Simulation summary

formula  symmetry  theory  remark  calculated energy band gap [eV]
trigonal GaAlBN₃  #156  WC  -  2.89
rhombohedral BaSrHf₂O₆  #160  r²SCAN0  -  6.38
cubic OsGe  #198  GW (G0W0@PBE)  doubtful: the step to a band edge, which was taken from another method's bands, may not hold here  0.59
TiSiC2  P63mc  GGA-PBE  -  1.02